We ran r2SCAN+rVV10 on an inhibitor layer of pyrrole (bound by pyrrole → C4H4N* + ½ H2) on clean W(110) (1.48 nm² supercell, coverage of 0.7 molecules/nm²) and found that its mean C-W bond length to the surface is 2.37 Å, its mean N-W bond length to the surface is 2.13 Å, its mean Bader (QTAIM) charge of a molecule's largest adsorbed fragment is -1.15 e and its Δμz of the cell relative to the uninhibited surface, with z along the outward normal and positive meaning positive end outward is 0.54 e Å.